Relaxed structures from a DFT study of Fe on Ga's site next to P on N's site in GaN (P63mc)

They can include metastable forms, forms that only their symmetry keeps from distorting, and reference structures, such as a clean host or a free molecule. Many lattices were held, and may come from another functional. Learned potentials proposed many of the starting structures, and made any amorphous part.

A supercell with the defect (1 Fe, 77 Ga, 77 N and 1 P atoms, net moment 5 μB), relaxed in HSE06:
156
Lattice="11.1438 -2.7574 5.1846 -1.592 -8.2721 10.3692 6.3679 -5.5148 -10.3692" pbc="T T T"
N 8.004 -6.498 -8.415
Ga 6.362 -7.34 -7.779
N 9.553 -7.362 -5.822
N 12.723 -7.355 -5.826
N 6.364 -7.342 -5.826
N 4.736 -4.616 -5.774
Ga 6.374 -9.182 -5.203
Ga 4.765 -6.454 -5.162
Ga 7.963 -6.453 -5.163
Ga 11.138 -6.437 -5.184
N 6.385 -9.178 -3.255
N 6.363 -3.679 -3.257
N 15.868 -9.254 -3.233
N 9.546 -9.194 -3.227
N 12.717 -9.199 -3.229
N 4.771 -6.443 -3.218
N 7.95 -6.438 -3.219
N 11.107 -6.433 -3.233
N 14.241 -6.44 -3.231
N 3.177 -3.676 -3.217
Ga 4.783 -10.066 -2.652
Ga 14.29 -10.153 -2.592
Ga 7.956 -10.111 -2.592
Ga 11.131 -10.117 -2.589
Ga 6.365 -7.352 -2.583
Ga 9.534 -7.357 -2.584
Ga 12.675 -7.36 -2.587
Ga 4.777 -4.596 -2.602
Ga 7.954 -4.592 -2.606
Ga 15.722 -7.462 -2.52
N 6.442 -12.908 -0.715
N 4.779 -10.024 -0.714
N 7.959 -4.591 -0.652
N 7.955 -10.114 -0.634
N 11.138 -10.111 -0.635
N 14.315 -10.114 -0.639
N 9.547 -7.356 -0.632
N 12.721 -7.354 -0.633
N 3.175 -7.337 -0.637
N 6.374 -7.341 -0.635
N 4.781 -4.596 -0.647
N 11.145 -4.602 -0.646
N 3.192 -1.848 -0.636
Fe 4.778 -11.946 -0.392
Ga 7.971 -11.955 0.001
Ga 11.151 -11.948 0.003
Ga 14.319 -11.95 -0.013
Ga 3.188 -9.177 -0.001
Ga 6.369 -9.18 0.003
Ga 9.546 -9.193 0.006
Ga 12.728 -9.191 0.005
Ga 4.776 -6.431 -0.004
Ga 7.961 -6.424 -0.002
Ga 11.134 -6.435 0.006
Ga 14.304 -6.429 0.024
Ga 3.19 -3.683 -0.006
Ga 6.369 -3.677 -0.007
Ga 9.552 -3.683 -0.021
Ga 1.603 -0.922 -0.001
P 4.774 -11.949 1.853
N 14.322 -11.936 1.933
N 3.198 -3.7 1.947
N 6.375 -3.675 1.949
N 9.557 -3.687 1.927
N 9.563 -14.711 1.953
N 8.043 -11.954 1.957
N 11.178 -11.943 1.955
N 9.554 -9.19 1.959
N 12.733 -9.185 1.957
N 3.149 -9.118 1.954
N 6.405 -9.121 1.957
N 1.571 -6.408 1.951
N 4.781 -6.426 1.952
N 7.979 -6.41 1.95
N 11.143 -6.431 1.958
Ga 9.611 -12.874 2.597
Ga 12.755 -12.869 2.593
Ga 7.96 -10.111 2.597
Ga 11.146 -10.107 2.595
Ga 14.319 -10.106 2.598
Ga 9.554 -7.35 2.593
Ga 12.73 -7.35 2.599
Ga 3.162 -7.299 2.59
Ga 6.393 -7.304 2.595
Ga 1.585 -4.577 2.583
Ga 4.788 -4.597 2.592
Ga 7.969 -4.584 2.591
Ga 11.144 -4.592 2.589
Ga 3.217 -1.881 2.593
Ga 6.374 -1.841 2.59
Ga 6.562 -12.976 2.665
Ga 4.776 -9.887 2.665
N 14.257 -15.662 4.467
N 12.747 -12.87 4.55
N 1.597 -10.114 4.544
N 11.144 -10.111 4.549
N 9.553 -7.351 4.548
N 3.183 -7.342 4.543
N 6.37 -7.346 4.549
N 12.73 -7.345 4.55
N 1.594 -4.586 4.534
N 4.776 -4.596 4.546
N 7.953 -4.602 4.543
N 11.143 -4.584 4.547
N 6.406 -12.886 4.596
N 9.567 -12.869 4.552
N 4.774 -10.068 4.596
N 7.96 -10.11 4.552
Ga 4.774 -11.949 5.143
Ga 12.726 -14.713 5.183
Ga 7.984 -11.942 5.208
Ga 11.156 -11.949 5.19
Ga 3.167 -9.174 5.205
Ga 6.382 -9.179 5.207
Ga 9.554 -9.189 5.184
Ga 12.729 -9.181 5.184
Ga 1.595 -6.421 5.17
Ga 4.776 -6.432 5.185
Ga 7.96 -6.433 5.185
Ga 11.141 -6.424 5.185
Ga 3.187 -3.681 5.188
Ga 6.365 -3.677 5.184
Ga 9.541 -3.676 5.181
N 11.144 -11.947 7.142
N 9.55 -9.191 7.138
N 7.946 -6.461 7.136
N 1.608 -6.424 7.117
N 4.773 -6.438 7.137
N 11.136 -6.423 7.138
N 7.964 -11.943 7.152
N 3.173 -9.187 7.15
N 6.367 -9.198 7.151
Ga 0.037 -7.373 7.716
Ga 9.552 -12.87 7.774
Ga 12.74 -12.869 7.775
Ga 1.589 -10.113 7.785
Ga 4.769 -10.119 7.764
Ga 7.963 -10.107 7.783
Ga 11.141 -10.108 7.773
Ga 3.185 -7.351 7.782
Ga 6.356 -7.364 7.776
Ga 9.551 -7.353 7.772
N 4.774 -10.115 9.719
N 7.962 -10.107 9.734
N 11.146 -10.109 9.73
N 3.2 -7.353 9.732
N 6.366 -7.353 9.723
N 9.553 -7.349 9.728
Ga 11.143 -11.956 10.351
Ga 3.187 -9.193 10.365
Ga 6.358 -9.19 10.35
Ga 9.554 -9.188 10.361
N 11.145 -11.966 12.299
N 6.356 -9.182 12.298
N 9.557 -9.187 12.325
Ga 7.931 -10.126 12.897
